First-principles data

Q: What does r2SCAN+rVV10 give for a freestanding HfO₂ membrane with (001) faces and 6 cation layers, derived from the monoclinic P21/c polymorph (2×1 cell, bare, doped with 1 La for Hf and 1 interstitial H per 53 Å² cell, dopants in the second cation layer) (remark: not checked against measurements; includes a lasting rearrangement of the host; includes a move of the H to the surface)?
A: The mean effective coordination number of La is 5.0, the mean bond length of La is 2.337 Å, the mean Bader charge of La is 2.15 e, the shortest distance from La to H is 2.81 Å and the mean change in the bond vectors far from the dopants is 0.04 Å.

Q: What does r2SCAN+rVV10 give for a freestanding (001)-oriented Hf₀.₅Zr₀.₅O₂ thin film 6 cation layers thick, cut from the ferroelectric orthorhombic Pca2_1 phase (polar axis c, Hf and Zr in alternate planes, 1×2 cell, with 2 × (OH⁻ added on the positive face and H⁺ added on the negative face), doped with 2 La for Hf and 1 O vacancy per 53 Å² cell, dopants in the outermost cation layer at the polarization's negative face) (remark: not checked against measurements)?
A: The mean effective coordination number of La is 5.2, the mean bond length of La is 2.385 Å, the mean Bader charge of La is 2.18 e, the shortest distance from La to La is 5.01 Å, the shortest distance from La to O vacancy is 2.00 Å and the mean change in the bond vectors far from the dopants is 0.02 Å.

Q: What does r2SCAN+rVV10 give for a freestanding ZrO₂ membrane with (-111) faces and 6 cation layers, derived from the monoclinic P21/c polymorph (La-doped in the top cation layer, 2 La on Zr sites and 1 oxygen vacancy per 44 Å², unpassivated) (remark: not checked against measurements)?
A: The mean effective coordination number of La is 5.45, the mean bond length of La is 2.363 Å, the mean Bader charge of La is 2.13 e, the shortest distance from La to La is 3.65 Å, the shortest distance from La to O vacancy is 1.99 Å and the mean change in the bond vectors far from the dopants is 0.01 Å.